{"compound": "amorphous Zr0.9Sc0.1O1.95 on 4H-SiC", "method": "dielectric-dependent PBE0", "remark": "a learned potential made the glass", "calculated insulator gap [eV]": 5.620}